DFT results

Compound  Symmetry  Theory  Remark  Result
AgSb2Te4  R-3m, #166  rVV10  -  elastic constant C33 52.07 GPa; elastic constant C44 14.19 GPa; Poisson's ratio (Hill average) 0.359
CaPd4P2  P42/mnm  DFT (PBEsol)  -  elastic constant C33 196.0 GPa; elastic constant C44 64.26 GPa; Poisson's ratio (Hill average) 0.369; longitudinal speed of sound in a polycrystal 5.147 km/s; transverse speed of sound in a polycrystal 2.343 km/s; elastic Debye temperature 314.2 K
Hf2ZnIn  P4/mmm, #123  DFT-LDA  -  elastic constant C33 171.5 GPa; elastic constant C44 81.01 GPa; Poisson's ratio (Hill average) 0.311; longitudinal speed of sound in a polycrystal 4.000 km/s; transverse speed of sound in a polycrystal 2.094 km/s; elastic Debye temperature 264.4 K
RbCdInBr6  P312  DFT-LDA  doubtful: it relaxed to a cell whose proportions differ from the given one's by over 8%  elastic constant C33 32.01 GPa; elastic constant C44 6.61 GPa; Poisson's ratio (Hill average) 0.405; longitudinal speed of sound in a polycrystal 2.789 km/s; transverse speed of sound in a polycrystal 1.117 km/s; elastic Debye temperature 119.2 K
Pt6Ga8Ge  R-3, #148  DFT (PBEsol)  -  elastic constant C33 233.9 GPa; elastic constant C44 51.18 GPa; Poisson's ratio (Hill average) 0.369; longitudinal speed of sound in a polycrystal 4.158 km/s; transverse speed of sound in a polycrystal 1.896 km/s; elastic Debye temperature 250.5 K
YScIn2N4  P4mm, #99  DFT (PBEsol)  -  elastic constant C33 297.5 GPa; elastic constant C44 119.4 GPa; Poisson's ratio (Hill average) 0.247; longitudinal speed of sound in a polycrystal 6.868 km/s; transverse speed of sound in a polycrystal 3.981 km/s; elastic Debye temperature 563.8 K
Hf5NbN6  R32, #155  DFT (PBEsol)  -  elastic constant C33 573.6 GPa; elastic constant C44 132.3 GPa; Poisson's ratio (Hill average) 0.252
Ba2SrIn  I-4, #82  DFT (PBEsol)  -  elastic constant C33 20.90 GPa; elastic constant C44 5.02 GPa; Poisson's ratio (Hill average) 0.389
Nb6Mn7  R-3m, #166  DFT (PBEsol)  -  elastic constant C33 368.2 GPa; elastic constant C44 68.47 GPa; Poisson's ratio (Hill average) 0.354; longitudinal speed of sound in a polycrystal 6.299 km/s; transverse speed of sound in a polycrystal 2.992 km/s; elastic Debye temperature 419.1 K
CuTiGe  P6_3mc, #186  DFT (PBEsol)  -  elastic constant C33 194.7 GPa; elastic constant C44 86.94 GPa; Poisson's ratio (Hill average) 0.262; longitudinal speed of sound in a polycrystal 5.933 km/s; transverse speed of sound in a polycrystal 3.369 km/s; elastic Debye temperature 462.1 K
CuAg3Al3  R3  DFT (PBEsol)  -  elastic constant C33 193.2 GPa; elastic constant C44 28.30 GPa; highest zone-centre vibration of the computed cell 290.8 cm⁻¹; energy of mixing from Ag4Al3 and Cu4Al3 in the R3 structure 16.69 meV/atom; Poisson's ratio (Hill average) 0.365; longitudinal speed of sound in a polycrystal 4.615 km/s
AgHg2AlTe4  I-42m, #121  BLYP  -  elastic constant C33 40.19 GPa; elastic constant C44 18.75 GPa; Poisson's ratio (Hill average) 0.303